Calculated properties

the gas-phase silylation GeH4 + SiH4 → GeH3SiH3 + H2 / transition-state theory with Eckart tunneling on PW6B95-D3(BJ)//ωB97X-D3(BJ) (remark: not checked against measurements) / log₁₀ of the rate coefficient in cm³ molecule⁻¹ s⁻¹ at 100 °C in the high-pressure limit: -49.8 / log₁₀ of the rate coefficient in cm³ molecule⁻¹ s⁻¹ at 200 °C in the high-pressure limit: -42.0 / log₁₀ of the rate coefficient in cm³ molecule⁻¹ s⁻¹ at 300 °C in the high-pressure limit: -36.6 / log₁₀ of the rate coefficient in cm³ molecule⁻¹ s⁻¹ at 400 °C in the high-pressure limit: -32.8
gas-phase protolysis Rh(acac)(cod) + N2H4 → Rh(NH2NH)(cod) + Hacac, Hacac: acetylacetone (enol), acac: acetylacetonate, cod: 1,5-cyclooctadiene / transition-state theory with Eckart tunneling on PW6B95-D3(BJ)//ωB97X-D3(BJ) (remark: the same calculation in ωB97M-V missed its lab check on rates) / log₁₀ of the rate coefficient in cm³ molecule⁻¹ s⁻¹ at 100 °C in the high-pressure limit: -24.6 / log₁₀ of the rate coefficient in cm³ molecule⁻¹ s⁻¹ at 200 °C in the high-pressure limit: -22.6 / log₁₀ of the rate coefficient in cm³ molecule⁻¹ s⁻¹ at 300 °C in the high-pressure limit: -21.2 / log₁₀ of the rate coefficient in cm³ molecule⁻¹ s⁻¹ at 400 °C in the high-pressure limit: -20.2
gas-phase oxidative-addition pathway from PtCl2(CO) + H2O to PtH(OH)Cl2(CO) / transition-state theory with Eckart tunneling on ωB97M-V//ωB97X-D3(BJ) (remark: this method missed its lab check on rates; may be far slower at low pressure; the pair may be trapped as a complex) / log₁₀ of the rate coefficient in cm³ molecule⁻¹ s⁻¹ at 100 °C in the high-pressure limit: -26.0 / log₁₀ of the rate coefficient in cm³ molecule⁻¹ s⁻¹ at 200 °C in the high-pressure limit: -23.4 / log₁₀ of the rate coefficient in cm³ molecule⁻¹ s⁻¹ at 300 °C in the high-pressure limit: -21.6 / log₁₀ of the rate coefficient in cm³ molecule⁻¹ s⁻¹ at 400 °C in the high-pressure limit: -20.3
the gas-phase protolysis SiCl4 + (CH3)3CNH2 → SiCl3NHC(CH3)3 + HCl / transition-state theory with Eckart tunneling on r2SCAN-D4//ωB97X-D3(BJ) (remark: the same calculation in ωB97M-V missed its lab check on rates) / log₁₀ of the rate coefficient in cm³ molecule⁻¹ s⁻¹ at 100 °C in the high-pressure limit: -22.3 / log₁₀ of the rate coefficient in cm³ molecule⁻¹ s⁻¹ at 200 °C in the high-pressure limit: -20.8 / log₁₀ of the rate coefficient in cm³ molecule⁻¹ s⁻¹ at 300 °C in the high-pressure limit: -19.8 / log₁₀ of the rate coefficient in cm³ molecule⁻¹ s⁻¹ at 400 °C in the high-pressure limit: -19.1
homogeneous gas-phase protolytic reaction between WO$_2$Cl$_2$ and HCOOH producing WO$_2$(HCOO)Cl and HCl / transition-state theory with Eckart tunneling on r2SCAN-D4//ωB97X-D3(BJ) (remark: the same calculation in ωB97M-V missed its lab check on rates; a lower saddle may exist) / log₁₀ of the rate coefficient in cm³ molecule⁻¹ s⁻¹ at 100 °C in the high-pressure limit: -18.5 / log₁₀ of the rate coefficient in cm³ molecule⁻¹ s⁻¹ at 200 °C in the high-pressure limit: -17.5 / log₁₀ of the rate coefficient in cm³ molecule⁻¹ s⁻¹ at 300 °C in the high-pressure limit: -16.9 / log₁₀ of the rate coefficient in cm³ molecule⁻¹ s⁻¹ at 400 °C in the high-pressure limit: -16.4
the gas-phase ligand exchange SiCl(CH3)3 + SiH3N(CH3)2 → SiCl(CH3)2(N(CH3)2) + SiH3CH3 / transition-state theory with Eckart tunneling on PW6B95-D3(BJ)//ωB97X-D3(BJ) (remark: not checked against measurements) / log₁₀ of the rate coefficient in cm³ molecule⁻¹ s⁻¹ at 100 °C in the high-pressure limit: -40.8 / log₁₀ of the rate coefficient in cm³ molecule⁻¹ s⁻¹ at 200 °C in the high-pressure limit: -35.7 / log₁₀ of the rate coefficient in cm³ molecule⁻¹ s⁻¹ at 300 °C in the high-pressure limit: -32.4 / log₁₀ of the rate coefficient in cm³ molecule⁻¹ s⁻¹ at 400 °C in the high-pressure limit: -30.0
gas-phase silylation reaction MoO$_2$F$_2$ + SiHCl$_3$ → MoO$_2$(SiCl$_3$)F + HF / transition-state theory with Eckart tunneling on CCSD(T)//ωB97X-D3(BJ) (remark: not checked against measurements; its basis overbinds saddles with such heavy atoms, so the barrier is probably too low) / log₁₀ of the rate coefficient in cm³ molecule⁻¹ s⁻¹ at 100 °C in the high-pressure limit: -39.5 / log₁₀ of the rate coefficient in cm³ molecule⁻¹ s⁻¹ at 200 °C in the high-pressure limit: -34.3 / log₁₀ of the rate coefficient in cm³ molecule⁻¹ s⁻¹ at 300 °C in the high-pressure limit: -30.8 / log₁₀ of the rate coefficient in cm³ molecule⁻¹ s⁻¹ at 400 °C in the high-pressure limit: -28.3
homogeneous gas-phase protolytic reaction between Co(CH$_2$CHCH$_2$)(CO)$_3$ and N$_2$H$_4$ producing Co(NH$_2$NH)(CO)$_3$ and CH$_3$CHCH$_2$ / transition-state theory with Eckart tunneling on ωB97M-V//ωB97X-D3(BJ) (remark: this method missed its lab check on rates) / log₁₀ of the rate coefficient in cm³ molecule⁻¹ s⁻¹ at 100 °C in the high-pressure limit: -28.5 / log₁₀ of the rate coefficient in cm³ molecule⁻¹ s⁻¹ at 200 °C in the high-pressure limit: -25.6 / log₁₀ of the rate coefficient in cm³ molecule⁻¹ s⁻¹ at 300 °C in the high-pressure limit: -23.6 / log₁₀ of the rate coefficient in cm³ molecule⁻¹ s⁻¹ at 400 °C in the high-pressure limit: -22.2
gas-phase reaction Mo(cyclo[CH2CHCHCHCHCHCH])(CO)2 + Si(OH)2(OSiH3)2 → MoH(cyclo[CH2CHCHCHCHCHCH])(OSi(OH)(OSiH3)2)(CO)2, second reactant: a molecular model of a geminal silanol; surface modeled: silica / transition-state theory with Eckart tunneling on ωB97M-V//ωB97X-D3(BJ) (remark: not checked against measurements; overstated, as the saddle lies below the reactants) / log₁₀ of the rate coefficient in cm³ molecule⁻¹ s⁻¹ at 100 °C in the high-pressure limit: -16.4 / log₁₀ of the rate coefficient in cm³ molecule⁻¹ s⁻¹ at 200 °C in the high-pressure limit: -16.5 / log₁₀ of the rate coefficient in cm³ molecule⁻¹ s⁻¹ at 300 °C in the high-pressure limit: -16.6 / log₁₀ of the rate coefficient in cm³ molecule⁻¹ s⁻¹ at 400 °C in the high-pressure limit: -16.6
gas-phase protolysis Rh(C2H4)2Cp + HCl → Rh(C2H4)2Cl + CpH / transition-state theory with Eckart tunneling on PW6B95-D3(BJ)//ωB97X-D3(BJ) (remark: the same calculation in ωB97M-V missed its lab check on rates; a lower saddle may exist) / log₁₀ of the rate coefficient in cm³ molecule⁻¹ s⁻¹ at 100 °C in the high-pressure limit: -27.2 / log₁₀ of the rate coefficient in cm³ molecule⁻¹ s⁻¹ at 200 °C in the high-pressure limit: -24.3 / log₁₀ of the rate coefficient in cm³ molecule⁻¹ s⁻¹ at 300 °C in the high-pressure limit: -22.4 / log₁₀ of the rate coefficient in cm³ molecule⁻¹ s⁻¹ at 400 °C in the high-pressure limit: -21.0
the gas-phase silylation Cu(Me-amd) + SiH4 → Cu(SiH3) + HMe-amd, HMe-amd: N,N'-dimethylacetamidine, Me-amd: N,N'-dimethylacetamidinate / transition-state theory with Eckart tunneling on r2SCAN-D4//ωB97X-D3(BJ) (remark: not checked against measurements; overstated, as the saddle lies below the reactants; the pair may be trapped as a complex) / log₁₀ of the rate coefficient in cm³ molecule⁻¹ s⁻¹ at 100 °C in the high-pressure limit: -9.4 / log₁₀ of the rate coefficient in cm³ molecule⁻¹ s⁻¹ at 200 °C in the high-pressure limit: -9.4 / log₁₀ of the rate coefficient in cm³ molecule⁻¹ s⁻¹ at 300 °C in the high-pressure limit: -9.5 / log₁₀ of the rate coefficient in cm³ molecule⁻¹ s⁻¹ at 400 °C in the high-pressure limit: -9.9
gas-phase silylation Ni(CH2CHCH2)Cp + SiH4 → Ni(SiH3)Cp + CH3CHCH2 / transition-state theory with Eckart tunneling on PW6B95-D3(BJ)//ωB97X-D3(BJ) (remark: not checked against measurements; part of the path wasn't followed, so the barrier may be higher; needs a change of spin, so may be far slower) / log10 of the high-pressure-limit rate constant (cm³ molecule⁻¹ s⁻¹) for the singlet pathway at 100 °C: -25.1 / log10 of the high-pressure-limit rate constant (cm³ molecule⁻¹ s⁻¹) for the singlet pathway at 200 °C: -22.5 / log10 of the high-pressure-limit rate constant (cm³ molecule⁻¹ s⁻¹) for the singlet pathway at 300 °C: -20.8 / log10 of the high-pressure-limit rate constant (cm³ molecule⁻¹ s⁻¹) for the singlet pathway at 400 °C: -19.5
homogeneous gas-phase protolytic reaction between MoO$_2$Br$_2$ and HI producing MoO$_2$BrI and HBr / transition-state theory with Eckart tunneling on CCSD(T)//ωB97X-D3(BJ) (remark: the same calculation in ωB97M-V missed its lab check on rates; its basis overbinds saddles with such heavy atoms, so the barrier is probably too low) / log₁₀ of the rate coefficient in cm³ molecule⁻¹ s⁻¹ at 100 °C in the high-pressure limit: -20.7 / log₁₀ of the rate coefficient in cm³ molecule⁻¹ s⁻¹ at 200 °C in the high-pressure limit: -19.2 / log₁₀ of the rate coefficient in cm³ molecule⁻¹ s⁻¹ at 300 °C in the high-pressure limit: -18.1 / log₁₀ of the rate coefficient in cm³ molecule⁻¹ s⁻¹ at 400 °C in the high-pressure limit: -17.3
the gas-phase reaction Si(CH3)2(N(CH3)2)2 + cyclo[CH2SiH2CH2SiH2] → Si(CH3)2(N(CH3)2)(CH2SiH2CH2SiH2N(CH3)2), second reactant: a molecular model of a carbosilane ring of two Si; surface modeled: a low-k organosilicate / transition-state theory with Eckart tunneling on PBE0-D3(BJ)//ωB97X-D3(BJ) (remark: not checked against measurements) / log₁₀ of the rate coefficient in cm³ molecule⁻¹ s⁻¹ at 100 °C in the high-pressure limit: -38.9 / log₁₀ of the rate coefficient in cm³ molecule⁻¹ s⁻¹ at 200 °C in the high-pressure limit: -34.3 / log₁₀ of the rate coefficient in cm³ molecule⁻¹ s⁻¹ at 300 °C in the high-pressure limit: -31.2 / log₁₀ of the rate coefficient in cm³ molecule⁻¹ s⁻¹ at 400 °C in the high-pressure limit: -29.1
the gas-phase abstraction RhCl(PF3)2 + H → Rh(PF3)2 + HCl / transition-state theory with Eckart tunneling on PW6B95-D3(BJ)//ωB97X-D3(BJ) (remark: not checked against measurements; in ωB97M-V at 300 °C it's limited by collisions, so only an upper bound; part of the path wasn't followed, so the barrier may be higher; overstated, as the saddle lies below the reactants) / log₁₀ of the rate coefficient in cm³ molecule⁻¹ s⁻¹ at 100 °C in the high-pressure limit: -8.7 / log₁₀ of the rate coefficient in cm³ molecule⁻¹ s⁻¹ at 200 °C in the high-pressure limit: -8.6 / log₁₀ of the rate coefficient in cm³ molecule⁻¹ s⁻¹ at 300 °C in the high-pressure limit: -8.6 / log₁₀ of the rate coefficient in cm³ molecule⁻¹ s⁻¹ at 400 °C in the high-pressure limit: -8.5
gas-phase reaction MoOCl4 + SiH(OSiH3)3 → MoO(Si(OSiH3)3)Cl3 + HCl, second reactant: a molecular model of a hydride; surface modeled: silica / transition-state theory with Eckart tunneling on r2SCAN-D4//ωB97X-D3(BJ) (ωB97X-V for some structures) (remark: not checked against measurements) / log₁₀ of the rate coefficient in cm³ molecule⁻¹ s⁻¹ at 100 °C in the high-pressure limit: -28.9 / log₁₀ of the rate coefficient in cm³ molecule⁻¹ s⁻¹ at 200 °C in the high-pressure limit: -26.0 / log₁₀ of the rate coefficient in cm³ molecule⁻¹ s⁻¹ at 300 °C in the high-pressure limit: -24.0 / log₁₀ of the rate coefficient in cm³ molecule⁻¹ s⁻¹ at 400 °C in the high-pressure limit: -22.6
gas-phase ligand exchange Rh(acac)(cod) + SiH2Cl2 → Rh(cod)Cl + SiH2ClOC(CH3)(CHC(CH3)(O)), acac: acetylacetonate, cod: 1,5-cyclooctadiene / transition-state theory with Eckart tunneling on PW6B95-D3(BJ)//ωB97X-D3(BJ) (remark: not checked against measurements) / log₁₀ of the rate coefficient in cm³ molecule⁻¹ s⁻¹ at 100 °C in the high-pressure limit: -22.9 / log₁₀ of the rate coefficient in cm³ molecule⁻¹ s⁻¹ at 200 °C in the high-pressure limit: -21.4 / log₁₀ of the rate coefficient in cm³ molecule⁻¹ s⁻¹ at 300 °C in the high-pressure limit: -20.4 / log₁₀ of the rate coefficient in cm³ molecule⁻¹ s⁻¹ at 400 °C in the high-pressure limit: -19.6
gas-phase protolysis Cu(hfac)(vtms) + HCl → Cu(vtms)Cl + Hhfac, Hhfac: hexafluoroacetylacetone (enol), hfac: hexafluoroacetylacetonate, vtms: vinyltrimethylsilane, SiC5H12 / transition-state theory with Eckart tunneling on PBE0-D3(BJ)//ωB97X-D3(BJ) (remark: the same calculation in ωB97M-V missed its lab check on rates) / log₁₀ of the rate coefficient in cm³ molecule⁻¹ s⁻¹ at 100 °C in the high-pressure limit: -13.8 / log₁₀ of the rate coefficient in cm³ molecule⁻¹ s⁻¹ at 200 °C in the high-pressure limit: -13.8 / log₁₀ of the rate coefficient in cm³ molecule⁻¹ s⁻¹ at 300 °C in the high-pressure limit: -13.8 / log₁₀ of the rate coefficient in cm³ molecule⁻¹ s⁻¹ at 400 °C in the high-pressure limit: -13.8
gas-phase oxidative addition Rh(C2H4)2(acac) + H2 → RhH2(C2H4)2(acac), acac: acetylacetonate / transition-state theory with Eckart tunneling on PBE0-D3(BJ)//ωB97X-D3(BJ) (remark: the same calculation in ωB97M-V missed its lab check on rates; may be far slower at low pressure) / log₁₀ of the rate coefficient in cm³ molecule⁻¹ s⁻¹ at 100 °C in the high-pressure limit: -21.9 / log₁₀ of the rate coefficient in cm³ molecule⁻¹ s⁻¹ at 200 °C in the high-pressure limit: -19.7 / log₁₀ of the rate coefficient in cm³ molecule⁻¹ s⁻¹ at 300 °C in the high-pressure limit: -18.2 / log₁₀ of the rate coefficient in cm³ molecule⁻¹ s⁻¹ at 400 °C in the high-pressure limit: -17.2
gas-phase reaction SiCl(CH3)3 + Si(OH)(CH3)(OSiH3)2 → Si(CH3)(OSiH3)2(OSi(CH3)3) + HCl, second reactant: a molecular model of a silanol beside a methyl; surface modeled: a low-k organosilicate / transition-state theory with Eckart tunneling on PW6B95-D3(BJ)//ωB97X-D3(BJ) (remark: not checked against measurements) / log₁₀ of the rate coefficient in cm³ molecule⁻¹ s⁻¹ at 100 °C in the high-pressure limit: -30.2 / log₁₀ of the rate coefficient in cm³ molecule⁻¹ s⁻¹ at 200 °C in the high-pressure limit: -27.3 / log₁₀ of the rate coefficient in cm³ molecule⁻¹ s⁻¹ at 300 °C in the high-pressure limit: -25.5 / log₁₀ of the rate coefficient in cm³ molecule⁻¹ s⁻¹ at 400 °C in the high-pressure limit: -24.2
gas-phase oxidative addition CoCp(CO) + CH3CH2I → Co(C2H5)CpI(CO) / transition-state theory with Eckart tunneling on r2SCAN-D4//ωB97X-D3(BJ) (remark: the same calculation in ωB97M-V missed its lab check on rates; needs a change of spin, so may be far slower; may be far slower at low pressure; backside and radical paths weren't searched) / log10 of the high-pressure rate constant k$_∞$ (cm³ molecule⁻¹ s⁻¹) on the triplet potential energy surface at T = 100 °C: -18.5 / log10 of the high-pressure rate constant k$_∞$ (cm³ molecule⁻¹ s⁻¹) on the triplet potential energy surface at T = 200 °C: -17.7 / log10 of the high-pressure rate constant k$_∞$ (cm³ molecule⁻¹ s⁻¹) on the triplet potential energy surface at T = 300 °C: -17.1 / log10 of the high-pressure rate constant k$_∞$ (cm³ molecule⁻¹ s⁻¹) on the triplet potential energy surface at T = 400 °C: -16.7
vapor-phase conversion of TaCl5 to Ta(CH3N(CH3)NH)Cl4 by protonolysis with (CH3)2NNH2 (byproduct HCl) / transition-state theory with Eckart tunneling on PW6B95-D3(BJ)//ωB97X-D3(BJ) (remark: the same calculation in ωB97M-V missed its lab check on rates) / log₁₀ of the rate coefficient in cm³ molecule⁻¹ s⁻¹ at 100 °C in the high-pressure limit: -15.0 / log₁₀ of the rate coefficient in cm³ molecule⁻¹ s⁻¹ at 200 °C in the high-pressure limit: -15.0 / log₁₀ of the rate coefficient in cm³ molecule⁻¹ s⁻¹ at 300 °C in the high-pressure limit: -15.0 / log₁₀ of the rate coefficient in cm³ molecule⁻¹ s⁻¹ at 400 °C in the high-pressure limit: -15.0
gas-phase silylation reaction ZrCl$_4$ + SiH$_2$Cl$_2$ → Zr(SiHCl$_2$)Cl$_3$ + HCl / transition-state theory with Eckart tunneling on ωB97M-V//ωB97X-D3(BJ) (remark: not checked against measurements) / log₁₀ of the rate coefficient in cm³ molecule⁻¹ s⁻¹ at 100 °C in the high-pressure limit: -41.3 / log₁₀ of the rate coefficient in cm³ molecule⁻¹ s⁻¹ at 200 °C in the high-pressure limit: -35.6 / log₁₀ of the rate coefficient in cm³ molecule⁻¹ s⁻¹ at 300 °C in the high-pressure limit: -31.8 / log₁₀ of the rate coefficient in cm³ molecule⁻¹ s⁻¹ at 400 °C in the high-pressure limit: -29.1
gas-phase reaction Si(CH3)3(OCH3) + SiH(OSiH3)3 → SiH(CH3)3 + Si(OCH3)(OSiH3)3, second reactant: a molecular model of a hydride; surface modeled: silica / transition-state theory with Eckart tunneling on PBE0-D3(BJ)//ωB97X-D3(BJ) (remark: not checked against measurements) / log₁₀ of the rate coefficient in cm³ molecule⁻¹ s⁻¹ at 100 °C in the high-pressure limit: -30.9 / log₁₀ of the rate coefficient in cm³ molecule⁻¹ s⁻¹ at 200 °C in the high-pressure limit: -27.9 / log₁₀ of the rate coefficient in cm³ molecule⁻¹ s⁻¹ at 300 °C in the high-pressure limit: -25.9 / log₁₀ of the rate coefficient in cm³ molecule⁻¹ s⁻¹ at 400 °C in the high-pressure limit: -24.5